{"compound": "Ra3AsI3", "space_group": "No. 47", "system": "compare: mixture", "method": "RPBE against the same mixture", "energy in RPBE above the mixture of its competing phases [meV per atom]": 7}
{"compound": "La2MgZrO6", "space_group": "P21/c", "method": "r2SCAN", "energy of formation [eV per atom]": -3.60}
{"compound": "V3O4F2", "space_group": "No. 31", "method": "r²SCAN+U", "largest atomic moment [μB]": 1.49, "magnetisation [T]": 0.61}
{"compound": "Cs2AlCrF6", "space_group": "No. 225", "method": "r²SCAN+U", "density [g/cm³]": 4.70}
{"compound": "ScHf3N5", "space_group": "No. 8", "method": "r2SCAN", "volume [Å³ per atom]": 12.8}
{"compound": "BeSiN2 (beryllium silicon nitride)", "space_group": "No. 26", "method": "HSE06", "energy of formation [eV per atom]": -1.31}
{"compound": "K2Sr(SO4)2 (potassium strontium sulfate)", "space_group": "No. 166", "method": "r2SCAN", "volume [Å³ per atom]": 13.8}
{"compound": "BeMnO2", "space_group": "No. 115", "method": "r²SCAN+U+rVV10", "density [g/cm³]": 4.22, "energy above competing phases [meV/atom]": 149}